Calculated properties

Formula, Symmetry, Case, Method, Result
α-Al2O3, R-3c, "N on O's site next to interstitial Cu, charge +2, spin 1, about C1 symmetry, nucleus: Al with 5 O at 1.83 to 1.99 Å and 1 N at 2.03 Å, 3.65 Å from the atom with the most spin", HSE06, quadrupole coupling eQVzz/h of ²⁷Al -3.78 MHz; field-gradient asymmetry η 0.57; net spin on the atom (in its Voronoi cell) 0.012 electrons; net s spin on the atom (in its PAW sphere) 0.001 electrons; net p spin on the atom (in its PAW sphere) 0.004 electrons; net d spin on the atom (in its PAW sphere) 0.003 electrons
wurtzite AlN, P63mc, "Na on Al's site, charge +1, spin 3/2, about C3v symmetry, nucleus: Al with 4 N at 1.87 to 1.91 Å, 1.91 Å from the atom with the most spin, mean of 3 alike", r2SCAN on HSE06 geometries, quadrupole coupling eQVzz/h of ²⁷Al 5.53 MHz; net spin on the atom (in its Voronoi cell) -0.001 electrons